First-principles data

the gas-phase dissociative ionization e⁻ + MoOF3 → MoOF2 + F⁺ + 2 e⁻ by B2GP-PLYP-D3(BJ)//ωB97X-D3(BJ) (remark: not checked against measurements) -> thermochemical threshold energy at 0 K 22.04 eV